DFT results

| Formula | Space group | Functional | Remark | Result |
|---|---|---|---|---|
| Ga3BNP3 | #8 | r²SCAN | - | G_H 81.41 GPa; modulus of elasticity (Hill average) 199.5 GPa; VRH Poisson's ratio 0.225; Vickers hardness predicted by an empirical model 12.29 GPa; speed of sound (longitudinal, polycrystalline) 7.231 km/s; v_t (polycrystal) 4.305 km/s |
| AgRh5Co6Al4 | Cm | PET-OMat-S (machine-learned potential) | - | G_H 67.76 GPa; modulus of elasticity (Hill average) 179.7 GPa; highest Gamma-point phonon wavenumber of the calculated cell 361.6 cm^-1; VRH Poisson's ratio 0.326; speed of sound (longitudinal, polycrystalline) 5.521 km/s; v_t (polycrystal) 2.805 km/s |
| Y3CoTe | #11 | PET-OMat-S (machine-learned potential) | - | G_H 28.98 GPa; modulus of elasticity (Hill average) 74.13 GPa; VRH Poisson's ratio 0.279; speed of sound (longitudinal, polycrystalline) 4.032 km/s; v_t (polycrystal) 2.233 km/s; Debye temperature Θ_D from the average sound velocity 250.3 K |
| MgCd3PdPtCu6 | #160 | PET-OMat-S (machine-learned potential) | - | G_H 39.01 GPa; modulus of elasticity (Hill average) 104.5 GPa; highest Gamma-point phonon wavenumber of the calculated cell 293.0 cm^-1; alloy formation enthalpy from the R-3m parent compounds Mg4PdPtCu6 and Cd4PdPtCu6 -14.88 meV per atom; VRH Poisson's ratio 0.340; speed of sound (longitudinal, polycrystalline) 4.146 km/s |
| Co2Pd2Ni | #107 | EAM (force field) | - | G_H 54.88 GPa; modulus of elasticity (Hill average) 148.9 GPa; elastic constant C11 263.2 GPa; elastic constant C12 109.2 GPa; elastic constant C13 156.4 GPa; elastic constant C33 190.9 GPa |
| ordered YAuSi0.5Ge0.5 | #8 | r²SCAN | - | G_H 43.77 GPa; modulus of elasticity (Hill average) 113.9 GPa; alloy formation enthalpy from the P63mc parent compounds YAuSi and YAuGe 3.893 meV per atom; VRH Poisson's ratio 0.301; speed of sound (longitudinal, polycrystalline) 4.144 km/s; v_t (polycrystal) 2.210 km/s |
| Li2HgSnS3Te | Cm | PBEsol | - | G_H 14.30 GPa; modulus of elasticity (Hill average) 37.92 GPa; highest Gamma-point phonon wavenumber of the calculated cell 384.0 cm^-1; VRH Poisson's ratio 0.326; speed of sound (longitudinal, polycrystalline) 3.415 km/s; v_t (polycrystal) 1.736 km/s |
| Ru2Rh3Pt2 | #12 | PET-OMAD-S (machine-learned potential) | - | G_H 171.6 GPa; modulus of elasticity (Hill average) 432.1 GPa; VRH Poisson's ratio 0.259; speed of sound (longitudinal, polycrystalline) 5.844 km/s; v_t (polycrystal) 3.334 km/s; Debye temperature Θ_D from the average sound velocity 459.4 K |
| Au7Sb3 | #12 | PET-OMAD-S (machine-learned potential) | - | G_H 14.88 GPa; modulus of elasticity (Hill average) 42.82 GPa; VRH Poisson's ratio 0.439 |
| Sr4NiO6 | #167 | MACE-MPA-0 (machine-learned potential) | - | G_H 36.96 GPa; modulus of elasticity (Hill average) 96.07 GPa; elastic constant C11 129.6 GPa; elastic constant C12 59.52 GPa; elastic constant C13 44.88 GPa; elastic constant C33 162.9 GPa |
| BaAg2VSe3S | #1 | SevenNet-l3i5 (machine-learned potential) | doubtful: it relaxed to a cell whose proportions differ from the given one's by over 8% | G_H 10.88 GPa; modulus of elasticity (Hill average) 28.49 GPa; highest Gamma-point phonon wavenumber of the calculated cell 399.2 cm^-1; alloy formation enthalpy from the I222 parent compounds BaAg2VS4 and BaAg2VSe4 -7.524 meV per atom; VRH Poisson's ratio 0.309; speed of sound (longitudinal, polycrystalline) 2.779 km/s |
| Y2Ge2O7 | #96 | PBEsol | - | G_H 57.60 GPa; modulus of elasticity (Hill average) 152.4 GPa; elastic constant C11 253.6 GPa; elastic constant C12 90.90 GPa; elastic constant C13 84.13 GPa; elastic constant C33 268.3 GPa |
| Cu2ZnHfS4 | P-42m | PBEsol | - | G_H 20.42 GPa; modulus of elasticity (Hill average) 56.72 GPa; elastic constant C11 107.8 GPa; elastic constant C12 79.83 GPa; elastic constant C13 73.18 GPa; elastic constant C33 100.9 GPa |
| Fe4Co3 | I4/mmm | PET-OMat-S (machine-learned potential) | - | G_H 84.87 GPa; modulus of elasticity (Hill average) 219.6 GPa; elastic constant C11 246.4 GPa; elastic constant C12 146.1 GPa; elastic constant C13 142.7 GPa; elastic constant C33 241.7 GPa |
| Pt5NiGe4 | #38 | MACE-MPA-0 (machine-learned potential) | - | G_H 52.47 GPa; modulus of elasticity (Hill average) 142.1 GPa; VRH Poisson's ratio 0.354; speed of sound (longitudinal, polycrystalline) 4.104 km/s; v_t (polycrystal) 1.949 km/s; Debye temperature Θ_D from the average sound velocity 259.4 K |
| ordered Ta1.25Nb0.75N3 | #6 | PET-OMAD-S (machine-learned potential) | - | G_H 160.8 GPa; modulus of elasticity (Hill average) 413.6 GPa; highest Gamma-point phonon wavenumber of the calculated cell 750.8 cm^-1; VRH Poisson's ratio 0.286; speed of sound (longitudinal, polycrystalline) 6.850 km/s; v_t (polycrystal) 3.751 km/s |
| Mg4Pd3In | #123 | PET-OMat-S (machine-learned potential) | doubtful: it relaxed to a cell whose proportions differ from the given one's by over 8% | G_H 26.53 GPa; modulus of elasticity (Hill average) 71.25 GPa; elastic constant C11 113.0 GPa; elastic constant C12 46.18 GPa; elastic constant C13 70.87 GPa; elastic constant C33 80.42 GPa |
| InGa6P7 | R3 | PBEsol | - | G_H 49.18 GPa; modulus of elasticity (Hill average) 122.9 GPa; elastic constant C11 155.8 GPa; elastic constant C12 49.34 GPa; elastic constant C13 40.04 GPa; elastic constant C33 166.1 GPa |
| BeCuAgCl4 | #82 | r²SCAN | - | G_H 5.05 GPa; modulus of elasticity (Hill average) 14.20 GPa; highest Gamma-point phonon wavenumber of the calculated cell 527.8 cm^-1; alloy formation enthalpy from the I-42m parent compounds BeCu2Cl4 and BeAg2Cl4 0.500 meV per atom; VRH Poisson's ratio 0.406; speed of sound (longitudinal, polycrystalline) 3.087 km/s |
| ScFe4Ga4Al4 | #139 | PET-OMat-S (machine-learned potential) | - | G_H 72.22 GPa; modulus of elasticity (Hill average) 180.5 GPa; elastic constant C11 227.7 GPa; elastic constant C12 72.66 GPa; elastic constant C13 57.91 GPa; elastic constant C33 251.1 GPa |
| TaMo10 | C2/m | EAM (force field) | - | G_H 119.2 GPa; modulus of elasticity (Hill average) 310.2 GPa; VRH Poisson's ratio 0.301; speed of sound (longitudinal, polycrystalline) 6.199 km/s; v_t (polycrystal) 3.307 km/s; Debye temperature Θ_D from the average sound velocity 438.4 K |
| Rh8Pt | #139 | SevenNet-0 (machine-learned potential) | - | G_H 64.65 GPa; modulus of elasticity (Hill average) 179.3 GPa; elastic constant C11 372.7 GPa; elastic constant C12 180.8 GPa; elastic constant C13 238.5 GPa; elastic constant C33 312.4 GPa |
| Y2ScIn3Se6 | C2/m | PET-OMat-S (machine-learned potential) | - | G_H 21.35 GPa; modulus of elasticity (Hill average) 54.03 GPa; VRH Poisson's ratio 0.265; speed of sound (longitudinal, polycrystalline) 3.596 km/s; v_t (polycrystal) 2.033 km/s; Debye temperature Θ_D from the average sound velocity 222.0 K |
| ordered HfSi0.5Ge0.5O4 | #119 | SOGGA | - | G_H 100.3 GPa; modulus of elasticity (Hill average) 262.4 GPa; elastic constant C11 411.6 GPa; elastic constant C12 82.51 GPa; elastic constant C13 150.0 GPa; elastic constant C33 478.2 GPa |
| stannite Cu2HgGeTe4 | #121 | PBEsol | - | G_H 21.20 GPa; modulus of elasticity (Hill average) 56.24 GPa; elastic constant C11 72.75 GPa; elastic constant C12 45.18 GPa; elastic constant C13 45.18 GPa; elastic constant C33 69.24 GPa |
| ordered BaSrZn0.5Hg0.5Bi2 | #8 | PET-OMat-S+D3(BJ) (machine-learned potential) | - | G_H 15.36 GPa; modulus of elasticity (Hill average) 39.25 GPa; highest Gamma-point phonon wavenumber of the calculated cell 146.4 cm^-1; alloy formation enthalpy from the Cmc21 parent compounds BaSrZnBi2 and BaSrHgBi2 2.383 meV per atom; VRH Poisson's ratio 0.277; speed of sound (longitudinal, polycrystalline) 2.614 km/s |
| Zr2PtNi2 | #127 | MACE-MPA-0 (machine-learned potential) | - | G_H 54.23 GPa; modulus of elasticity (Hill average) 145.5 GPa; elastic constant C11 216.4 GPa; elastic constant C12 117.4 GPa; elastic constant C13 121.1 GPa; elastic constant C33 223.5 GPa |
| Ir3RhP8 | P1 | SevenNet-l3i5 (machine-learned potential) | - | G_H 50.40 GPa; modulus of elasticity (Hill average) 138.0 GPa; highest Gamma-point phonon wavenumber of the calculated cell 445.1 cm^-1; alloy formation enthalpy from the P21/c parent compounds RhP2 and IrP2 -2.396 meV per atom; VRH Poisson's ratio 0.369; speed of sound (longitudinal, polycrystalline) 5.408 km/s |
| Ba2Cu3O5 | #65 | SevenNet-0 (machine-learned potential) | - | G_H 41.09 GPa; modulus of elasticity (Hill average) 107.2 GPa; highest Gamma-point phonon wavenumber of the calculated cell 504.1 cm^-1; VRH Poisson's ratio 0.305; speed of sound (longitudinal, polycrystalline) 5.003 km/s; v_t (polycrystal) 2.651 km/s |
| ordered Fe2Ga0.5Al2.5 | #123 | SevenNet-0 (machine-learned potential) | doubtful: it relaxed to a cell whose proportions differ from the given one's by over 8% | G_H 30.48 GPa; modulus of elasticity (Hill average) 84.91 GPa; elastic constant C11 216.8 GPa; elastic constant C12 117.8 GPa; elastic constant C13 105.1 GPa; elastic constant C33 140.2 GPa |
| Ba3Pd2Cu2 | #12 | PET-OMat-S (machine-learned potential) | - | G_H 14.22 GPa; modulus of elasticity (Hill average) 37.17 GPa; VRH Poisson's ratio 0.307; speed of sound (longitudinal, polycrystalline) 2.883 km/s; v_t (polycrystal) 1.521 km/s; Debye temperature Θ_D from the average sound velocity 164.8 K |
| Co3Al | #139 | PET-OMat-S (machine-learned potential) | - | G_H 65.23 GPa; modulus of elasticity (Hill average) 174.8 GPa; elastic constant C11 318.9 GPa; elastic constant C12 58.80 GPa; elastic constant C13 167.8 GPa; elastic constant C33 211.3 GPa |